Computed values

According to DD-r2SCAN, a P atom occupying a S lattice site in zincblende zinc sulfide (net spin 0 μB at charge +3 and 1 μB at charge +2) (remark: it has rearranged away from the named sites; one charge is never the lowest (negative U)) has a transition level above valence band (+3/+2) of 0.19 eV and a transition level below conduction band (+3/+2) of 3.74 eV.